{"formula": "GaAlAs2 (P-4m2) with Si on 12.5% of the Ga sites (1.4×10²¹ cm⁻³)", "case": "ordered alloy, periodic array of neutral dopants, at the undoped r2SCAN lattice, no spin-orbit coupling", "xc": "HSE06 on r2SCAN geometries", "remark": "not checked against measurements", "energy of the conduction valley at Γ relative to the band edge (undoped host) [eV]": 0.049, "change on doping in the energy of the conduction valley at Γ relative to the band edge [eV]": -0.034, "energy of the conduction valley at 0.94 of the way from Γ to M relative to the band edge (undoped host) [eV]": 0.254, "change on doping in the energy of the conduction valley at 0.94 of the way from Γ to M relative to the band edge [eV]": 0.047}
{"formula": "heavily zinc-doped GaAlAs₂ (P-4m2) with 12.5% gallium-site substitution (1.4×10²¹ cm⁻³)", "case": "chemically ordered alloy, periodic neutral impurities, r2SCAN lattice of the undoped host, spin-orbit coupling neglected", "xc": "TASK on r2SCAN geometries", "remark": "not checked against measurements", "energy of the conduction valley at Γ relative to the band edge (undoped host) [eV]": 0.159, "change on doping in the energy of the conduction valley at Γ relative to the band edge [eV]": 0.001, "energy of the conduction valley at 0.94 of the way from Γ to M relative to the band edge (undoped host) [eV]": 0.352, "change on doping in the energy of the conduction valley at 0.94 of the way from Γ to M relative to the band edge [eV]": -0.051}